Formula	Space group	System	Method	Longest distance from N to its first shell of neighbours [Å]	Mean transverse strain [%]
In2Al2N3P	Pmm2	+1.5% uniaxial strain along [100]	DFT-LDA	2.169	-0.505